DFT results

formula	space group	system	functional	remark	result	measured
TiTa2N3	P63/mmc, No. 194	-	PBEsol+DMFT	-	largest long-lived d-shell local moment in the paramagnetic state 0.177 μ_B; max. instantaneous d moment 1.427 μ_B; quasiparticle mass enhancement 1/Z 1.118	-
La2SrSe2F4	I4/mmm, No. 139	-	HSE06	-	computed band gap 2.22 eV	-
lime (CaO)	-	-1.6% [110] uniaxial strain	PBEsol	-	ε(0) 15.1	unstrained CaO (NaCl type, Fm-3m): static permittivity = 12
InZn2LiSe4	I-42m, No. 121	-	HSE06	-	computed band gap 2.43 eV	-
GaMoZrHf	P4mm, No. 99	-	HSE06	-	lowest zone-center optical phonon frequency (negative if imaginary) 95.66 1/cm	-
Cu3CaGe	P4mm, No. 99	-	HSE06	without LO-TO splitting	highest optical phonon frequency at Γ 276 1/cm	-
Ag2ZnSiTe4	I-4	-	PET-OMat-S (machine-learned potential)	-	mean atomic volume 30.7 A^3/atom	-
Nb4CN	P-3m1, No. 164	-	HSE06	without LO-TO splitting	highest optical phonon frequency at Γ 646 1/cm	-
KNaYScTe4	P2/m	-	PBEsol	-	polycrystalline longitudinal sound velocity 3.492 km s⁻¹; transverse acoustic velocity v_T in polycrystalline form 1.999 km s⁻¹; Debye characteristic temperature from elastic data 209.3 K	-
FeInCu2Se4	I-42m, No. 121	-	PBEsol	-	computed band gap 0.00 eV	-
ZnBeS2	Pmn21, No. 31	-	TPSSh	-	computed band gap 3.67 eV	-
GaAlY6N2	Fm-3m, No. 225	-	optB86b-vdW	-	transverse acoustic velocity v_T in polycrystalline form 3.667 km s⁻¹; Debye characteristic temperature from elastic data 435.8 K	-
ZrSrAs2O8	C2/m, No. 12	pressure: 4 GPa	WC	-	computed band gap 3.42 eV	-
ZrNiF6	R-3, No. 148	-	PBEsol	-	E_f -2.94 eV per atom	-
AuBaGe	P-6m2, No. 187	-	OFR2	-	E_f -0.69 eV per atom	-
AlSn3Ca2	Cm, No. 8	same cell size and shape as Ca2Ga3Al	r²SCAN	-	near-Fermi-level density of states (DOS, window half-width ≈ 0.2 eV) 0.423 states/eV per atom	-
NaLa2TaO6	P21/c	-0.8% biaxial strain in the (010) plane	r²SCAN	-	maximum distance from Na to its first-shell neighbors 2.363 angstrom; strain component in the direction normal to (010) 0.740 %	-
NbAlO4	I-4m2, No. 119	+1% equibiaxial strain in (001)	PBEsol	without LO-TO splitting	highest optical phonon frequency at Γ 672 1/cm	-
SnCdLi2Te3Se	Cm, No. 8	-	HISS	-	hole conductivity effective mass (directional harmonic mean) 0.420 m0; maximum phonon frequency at Γ (simulation cell) 349.2 1/cm; enthalpy of mixing ΔH_mix from the I-42m end members Li2CdSnTe4 and Li2CdSnSe4 5.109 meV atom⁻¹	-
Au2AlGaS4	I-4	-	PET-OMat-S (machine-learned potential)	without LO-TO splitting	highest optical phonon frequency at Γ 408 1/cm	-
TiZrBSe	P-6m2, No. 187	same cell size and shape as ZrTiCSe	PBEsol	-	near-Fermi-level density of states (DOS, window half-width ≈ 0.2 eV) 0.517 states/eV per atom	-
CuTi3N	P63/mmc, No. 194	same cell size and shape as Ti3AuN	AM05	-	near-Fermi-level density of states (DOS, window half-width ≈ 0.2 eV) 0.865 states/eV per atom	-
cubic antiperovskite Ca3GeO	Pm-3m	-	RPA@r2SCAN	-	E_f -1.67 eV per atom	-
AlGa3P2Bi2	C2, No. 5	-	PBEsol+D3(BJ)	-	enthalpy of mixing ΔH_mix from the I-42d end members Al2PBi and Ga2PBi 2.158 meV atom⁻¹	-